Computed values

At the HSE level, Mn2O2(BO3) (#63) (remark: the magnetic order is undecided) shows a net moment of 0.9 μB/atom.
According to r²SCAN, Fe5Pt2 (#166) has a largest atomic moment of 3.12 μB, a magnetisation of 2.02 T, a size of the spin polarisation at Fermi level of 57 % and a lead of parallel spins over the best other order of 67 meV per magnetic atom.
According to r2SCAN+U, Mn3AlO6 (#206) has a net moment of 0.0 μB/atom.
At the r2SCAN+rVV10 level, Na4MgWO6 (#2) shows a density of 4.91 g/cm³, an energy above competing phases of 1 meV/atom and a cohesive energy of 5.00 eV/atom.